Task: estimate the PBEsol result for tetragonal MnCo2Ni9 (I4/mmm, No. 139) (I4/mmm order with 56% unlike pairs).
Answer: total magnetic moment per atom 1.05 Bohr magnetons per atom

Task: estimate the PBEsol result for tetragonal Fe5RhNi2 (I4/mmm, No. 139).
Answer: total magnetic moment per atom 1.75 Bohr magnetons per atom